Simulation summary

formula & space group & system & functional & remark & isotropic ¹¹⁹Sn hyperfine coupling constant A_iso [MHz] & axial component b of the tin-119 hyperfine tensor (A∥ = A_iso + 2b) [MHz] \\
\hline
rutile O2Sn & P4_2/mnm, #136 & aluminum-indium pair (AlSn–InSn), charge -1, spin 1/2, about Cs symmetry, nucleus: Sn with 6 O at 2.01 to 2.18 Å, 2.18 Å from the atom with the most spin & hybrid DFT (HSE06) & the isotropic part lacks core polarization & 130 & 6.99 \\